Computed values

crystal & system & method & remark & stable charge across the gap of amorphous InGa3Zn2O8 [e] \\
\hline
Ga-site Hf near the a-HfO₂/a-InGa₃Zn₂O₈ interface & distance from interface 1 into the amorphous InGa₃Zn₂O₈: 2.8 Å & HSE06 hybrid DFT & one site in one model; shallow levels aren't counted; includes a wider rearrangement of the stack & 1 \\
oxygen vacancy with incorporated hydrogen near the interface between amorphous Al₂O₃ and the amorphous InGa₃Zn₂O₈ beneath it & distance from interface 2 into the amorphous InGa₃Zn₂O₈: 0.8 Å & HISS & one site in one model; shallow levels aren't counted; the passivant doesn't stay bonded at the defect; includes a wider rearrangement of the stack & 3 \\